First-principles data

With DFT-r2SCAN, we obtain for Hf3WO8 [#21] a density of 8.663 g/cm³, a mean distance to the nearest neighbour of 2.037 Å, a lattice constant a of 5.643 Å, a lattice constant b of 10.21 Å, a lattice constant c of 5.636 Å and a mean distance from the W site to its 6 nearest neighbours of 2.031 Å.